Simulation summary

With r2SCAN+rVV10, we obtain for Au(111)/N-terminated Ta2N(11−21) a W_sep of 1.58 J/m^2, a W_ad (capped at 2γ_metal) of 1.58 J/m^2 and an interfacial distance of 1.91 angstrom.
With r2SCAN+rVV10, we obtain for F-43m CdTe(110) on P42/mnm SnO2(100), fit 4 a W_sep of 0.402 J/m^2, a shortest film–substrate distance of 2.15 angstrom and a potential step due to the interface dipole of -1.30 eV.
With a dielectric-dependent hybrid + spin-orbit coupling, we obtain for the interface of BaTiO3 with Sr0.5Ba0.5TiO3, strained to SrTiO3 (001) (remark: this method failed a lab check: barrier for electrons) a CBO (Sr0.5Ba0.5TiO3 relative to BaTiO3) of 0.0798 eV.
With DFT-r2SCAN, we obtain for Cd2Ge2As3N (C2, #5) a modulus of rigidity of 33 GPa and a Young modulus of 86 GPa.
Calculations on I4/mcm SrS2(112) on Pna21 BiInO3(010), fit 2 with r2SCAN+rVV10 yield a W_sep of 1.52 J/m^2, a shortest film–substrate distance of 2.42 angstrom and a potential step due to the interface dipole of -0.437 eV.
Calculations on amorphous Sc2Zr2O7 on 4H-SiC with DFT-r2SCAN (remark: a learned potential made the glass) yield a dielectric layer mass density of 4.50 g/cc and an optical permittivity of the dielectric of 4.32.
Calculations on Be in contact with AlSb(001) with r2SCAN with HSE06 band edges (remark: this method failed a lab check: a barrier's change between two contacts on one III–V crystal; this method failed a lab check: a barrier's change between two nitrides or other such compounds on Si or Ge) yield an n-type SBH of 0.990 eV and a p-type SBH of 0.581 eV.
With DFT-r2SCAN, we obtain for InGaTe3 (Cc, #9) a ρ_calc of 5.44 g/cc, an energy relative to competing phases of 3 meV/atom and a cohesive energy per atom of 2.84 eV atom⁻¹.
With r2SCAN+rVV10, we obtain for Ca3WO6(001) with an Ag(100) overlayer (remark: this method failed a lab check: work of separation) a W_sep of 0.904 J/m^2.
With r2SCAN+rVV10 with HSE06 band edges, we obtain for the KMgF3(100)/tetragonal GeO2(100) heterointerface a VBO (KMgF3 relative to GeO2) of 0.218 eV and a CBO (KMgF3 relative to GeO2) of 6.27 eV.
Calculations on GaAs(110) with a cubic HfO2(110) overlayer with r2SCAN+rVV10 yield a W_sep of 0.765 J/m^2, a shortest film–substrate distance of 1.83 angstrom and a potential step due to the interface dipole of -0.398 eV.
With r2SCAN+rVV10, we obtain for Sb2Te3(0001) with an IrSi(010) overlayer (remark: this method failed a lab check: work of separation) a W_sep of 0.986 J/m^2.
Calculations on the interface of InSb with InSb0.875As0.125, strained to InSb0.875As0.125 (001) with HSE06 + spin-orbit coupling (remark: a layer has next to no gap) yield a CBO (InSb0.875As0.125 relative to InSb) of -0.189 eV, a VBO (InSb relative to InSb0.875As0.125) of 0.0684 eV, a computed E_g(InSb) of 0.104 eV and a computed E_g(InSb0.875As0.125) of -0.0165 eV.
With r2SCAN+rVV10, we obtain for R-3 ZnGeO3(0001) on R-3m SnSb2Te4(0001) a W_sep of 0.438 J/m^2, a shortest film–substrate distance of 2.90 angstrom and a potential step due to the interface dipole of 0.640 eV.
With r2SCAN+rVV10, we obtain for cubic PbTiO3(100) with an Al(100) overlayer (remark: this method failed a lab check: work of separation) a W_sep of 1.63 J/m^2.
Calculations on Ir(111)/BaO-terminated BaTiO3(001) with r2SCAN+rVV10 (remark: this method failed a lab check: a work of adhesion's change between two substrates) yield a W_sep of 0.780 J/m^2, a W_ad (capped at 2γ_metal) of 0.780 J/m^2 and an angle of contact of 137 deg.
With r2SCAN+rVV10 with HSE06 band edges, we obtain for the AlInAs2(001) [zincblende (100)]/Li3TaO4(001) heterointerface a VBO (AlInAs2 relative to Li3TaO4) of 3.17 eV and a CBO (AlInAs2 relative to Li3TaO4) of -1.59 eV.
Calculations on the ZnSe(110)/Ca2PI(10-11) heterointerface with r2SCAN+rVV10 with HSE06 band edges yield a VBO (ZnSe relative to Ca2PI) of -1.64 eV and a CBO (ZnSe relative to Ca2PI) of -1.62 eV.
With r2SCAN+rVV10, we obtain for Sn(100)/TiN(001) a W_sep of 1.03 J/m^2, a W_ad (capped at 2γ_metal) of 1.03 J/m^2, an angle of contact of 43.3 deg and an interfacial distance of 2.87 angstrom.
With r2SCAN+rVV10, we obtain for MgCN2(01-12) with a Ca(111) overlayer a shortest film–substrate distance of 2.46 angstrom and a potential step due to the interface dipole of 0.866 eV.
With r2SCAN+rVV10, we obtain for Ba2ZnN2(001) with a PbSe(100) overlayer a W_sep of 0.986 J/m^2, a shortest film–substrate distance of 2.64 angstrom and a potential step due to the interface dipole of 3.08 eV.
With r2SCAN+rVV10, we obtain for I4/mcm Fe2B(001) on Fm-3m ZrC(100), fit 2 a W_sep of 2.70 J/m^2, a shortest film–substrate distance of 1.58 angstrom and a ΔΦ (Fe2B relative to ZrC) of 1.57 eV.
With DFT-r2SCAN, we obtain for Y5ZrN6(131) (C2/m, #12) a work function Φ of 1.88 eV.
With r2SCAN+rVV10, we obtain for ferroelectric orthorhombic ZrO2(110) with a K2S(110) overlayer a W_sep of 1.43 J/m^2, a shortest film–substrate distance of 2.49 angstrom and a potential step due to the interface dipole of -1.16 eV.
With r2SCAN+rVV10, we obtain for Pm-3m LaCd(100) on P42/nmc ZrO2(001) (remark: this method failed a lab check: work of separation) a W_sep of 1.66 J/m^2.
With r2SCAN+rVV10 with HSE06 band edges, we obtain for P42/mnm GeO2(100) on Pm-3m BaSnO3(100) a VBO (GeO2 relative to BaSnO3) of -0.192 eV and a CBO (GeO2 relative to BaSnO3) of 0.974 eV.
Calculations on MnPS3(001) with a Ti2AlN(0001) overlayer with r2SCAN+rVV10 (remark: this method failed a lab check: work of separation) yield a W_sep of 3.25 J/m^2.
Calculations on Al(110) with a Ta3Al2C(110) overlayer with r2SCAN+rVV10 yield a W_sep of 3.24 J/m^2, a shortest film–substrate distance of 2.62 angstrom and a ΔΦ (Ta3Al2C relative to Al) of -0.116 eV.
Calculations on P4132 Nb3Al2C(100) on Pbca HfO2(001), fit 2 with r2SCAN+rVV10 with HSE06 band edges (remark: this method failed a lab check: a barrier's change between two metals on one substrate) yield an n-type SBH of 1.50 eV and a p-type SBH of 4.51 eV.
Calculations on Sc6N5 (C2/m, #12) with DFT-r2SCAN yield an enthalpy of formation of -2.00 eV atom⁻¹.
With r2SCAN+rVV10, we obtain for CaWO4(001) with a CaO2(001) overlayer a W_sep of 0.477 J/m^2, a shortest film–substrate distance of 2.37 angstrom and a potential step due to the interface dipole of 0.146 eV.
Calculations on Zr5VC3 (C2/m, #12) with DFT-r2SCAN yield a computed energy gap of 0.00 eV.